Calculated properties

beta-GaSe (space group P63/mmc)
functional: r²SCAN+D3(BJ)
lowest optical phonon frequency at Γ (imaginary shown as negative): 17.92 cm-1

bct Si (space group I4/mmm), +0.75% uniaxial strain along [001]
functional: SCC-DFTB (tight binding)
theoretical band-gap energy: 1.1 eV
observed: unstrained Si (phase not stated): band gap = 1.12 eV (298 K, indirect, bulk)

Al2In3N8Sc3 (space group P2/m), -2% uniaxial strain parallel to [010]
functional: PBEsol
lowest optical phonon frequency at Γ (imaginary shown as negative): 109.5 cm-1
mean clamped-ion dielectric constant: 8.432
isotropically averaged refractive index n(λ → ∞): 2.904

Al2GaN3 (space group Immm), +1.5% (010) biaxial strain
functional: MACE-MPA-0 (machine-learned potential)
average volume per atom: 9 A^3/atom

AgAsIn2Se2 (space group I-4m2)
functional: LDA
remark: doubtful: it includes the strain energy of another functional's geometry
ΔE_f: -0.3 eV atom⁻¹

CaMgRh2O2 (space group Fmmm)
functional: MS-PBEl
electronic DOS in a window of about ±0.4 eV centered on the Fermi energy: 0.559 states/eV per atom

scheelite-type BaMoO4 (space group I41/a), -0.75% biaxial strain in the (001) plane
functional: HSE06
theoretical min. direct gap: 5.607 eV
observed: unstrained BaMoO4 (scheelite, I41/a): optical gap = 4.5 eV (powder, ball-milled 5 h at 500 rpm, crystallite size 24 nm, UV-Vis absorption)

ordered In0.75Al0.25As (space group Amm2)
functional: HSE06
theoretical band-gap energy: 0.8 eV